## Os3Ta [Pm-3m]
r²SCAN+rVV10 results
calculated band-gap energy: 0.00 eV